Calculated properties

When CuHfSn2 (space group P4/nmm) is calculated with r²SCAN, the plasma frequency is 4.66 eV, the rms Fermi velocity is 5.99 ×10⁵ m/s, the resistivity times mean free path is 14.5 ×10⁻¹⁶ Ω m², the lowest plasma frequency is 3.82 eV, the highest plasma frequency is 5.02 eV and the resistivity times mean free path along best axis is 12.9 ×10⁻¹⁶ Ω m².

We ran r²SCAN on CuSi4Zr4 (space group C2/m) and found that its colour CIELAB (L*) is 76, its colour CIELAB (a*) is 0.00, its colour CIELAB (b*) is 3 and its colour CIELAB (C*) is 3.

When MoNb2Rh (space group P4/mmm) is calculated with r²SCAN, the nearest neighbours (Nb–Mo) is 2.75 Å and the nearest neighbours (Nb–Rh) is 2.79 Å.

We ran r²SCAN on Ag6Au5Sb (space group Immm) and found that its permittivity at 633 nm (ε1) is -18 and its permittivity at 633 nm (ε2) is 14.

We ran r²SCAN on LaCo2Ga2 (space group I4/mmm) and found that its plasma frequency is 2.79 eV, its rms Fermi velocity is 2.96 ×10⁵ m/s, its resistivity times mean free path is 21.0 ×10⁻¹⁶ Ω m², its lowest plasma frequency is 2.52 eV, its highest plasma frequency is 3.25 eV and its resistivity times mean free path along best axis is 15.7 ×10⁻¹⁶ Ω m².

We ran r²SCAN on Ge4Ti3Y2 (space group P2_1/c) and found that its states at the Fermi level is 0.55 per eV per atom.

When Br8CdRb3Tl3 (space group R-3m) is calculated with r²SCAN+rVV10, the hole mass (in the ab plane) is 2.9 m_e and the hole mass (along c) is 1.0 m_e.

When K2NaNpO4 (space group P2/m) is calculated with r²SCAN+U, the magnetisation is 0.18 T.

We ran r²SCAN+U on B2O6Sr2V (space group R-3m) and found that its magnetic moment is 0.0 μB/atom.

We ran r²SCAN+rVV10 on RbTaTe3 (space group P6_3/mmc) and found that its electrons per atom (filled shells, Rb 4p) is 6.0, its band centre from the Fermi level (filled shells, Rb 4p) is -11.70 eV, its electrons per atom (filled shells, Ta 5d) is 3.9, its electrons per atom (filled shells, Te 5s) is 1.8, its band centre from the Fermi level (filled shells, Te 5s) is -11.02 eV and its electrons per atom (filled shells, Te 5p) is 4.5.

We ran r²SCAN on LaPtY (space group P4/nmm) and found that its formation energy is -0.9 eV/atom.

When Al3CoCuNiZr3 (space group P-6) is calculated with r²SCAN, the magnetic moment is 0.0 μB/atom.

When Ge4La2MnNi (space group Amm2) is calculated with r²SCAN, the plasma frequency is 2.20 eV, the rms Fermi velocity is 2.75 ×10⁵ m/s, the resistivity times mean free path is 31.3 ×10⁻¹⁶ Ω m², the lowest plasma frequency is 1.72 eV, the highest plasma frequency is 2.62 eV and the resistivity times mean free path along best axis is 24.1 ×10⁻¹⁶ Ω m².

We ran r²SCAN on Li2O4Pd3 (space group Immm) and found that its volume is 11 Å³/atom.

When H6IrKZn (space group P312) is calculated with r²SCAN, the cohesive energy with spin-orbit coupling is 2.81 eV/atom.

We ran r²SCAN+rVV10 on BrFTl (space group Pm) and found that its hole mass (at 4° from a) is 0.45 m_e, its hole mass (along b) is 2.7 m_e and its hole mass (at 4° from the normal to the ab plane) is 3.3 m_e.

We ran r²SCAN on LaScGaAl (space group F-43m) and found that its colour CIELAB (L*) is 82, its colour CIELAB (a*) is 2, its colour CIELAB (b*) is 0.00 and its colour CIELAB (C*) is 2.

We ran r²SCAN+U on CeCl4Cs (space group Cmcm) and found that its volume is 39 Å³/atom.

When P3SeTe4Y8 (space group R-3m) is calculated with r²SCAN+rVV10, the unscreened plasma energy of free electrons is 3.18 eV, the least unscreened plasma energy over polarisations is 2.14 eV, the lowest plasmon is 16.35 eV, the sunlight absorbed by an opaque piece is 59 %, the daylight through a 10 nm film is 56 % and the width of hyperbolic range is 0.59 eV.

We ran r²SCAN on CdHK2P (space group P2_1/m) and found that its mean Bader charge (K) is 0.77 e, its mean Bader charge (Cd) is 0.47 e, its mean Bader charge (P) is -1.40 e and its mean Bader charge (H) is -0.61 e.

When Cu3RhY2 (space group Fmmm) is calculated with r²SCAN, the permittivity at 633 nm (ε1) is -3.7 and the permittivity at 633 nm (ε2) is 21.

When Ba2NbO6U (space group C2/m) is calculated with r²SCAN+U, the states at the Fermi level per eV per atom of its element (Ba 5d) is 0.070, the states at the Fermi level per eV per atom of its element (U 6d) is 0.19, the states at the Fermi level per eV per atom of its element (U 5f) is 0.55, the states at the Fermi level per eV per atom of its element (Nb 4d) is 1.47 and the states at the Fermi level per eV per atom of its element (O 2p) is 0.046.

When Au2Pd5Pt5 (space group P-1) is calculated with r²SCAN, the plasma frequency is 4.92 eV, the rms Fermi velocity is 3.21 ×10⁵ m/s, the resistivity times mean free path is 8.00 ×10⁻¹⁶ Ω m², the lowest plasma frequency is 4.40 eV, the highest plasma frequency is 5.22 eV and the resistivity times mean free path along best axis is 7.28 ×10⁻¹⁶ Ω m².

When MnAlGe (space group Pnma) is calculated with r²SCAN, the largest spin moment within a sphere is 3.09 μB and the best other order less best altermagnet is -170 meV per magnetic atom. In experiments on MnAlGe (Cu2Sb type, P4/nmm), the ordered moment is 1.7 μB (for Mn, M(I) site).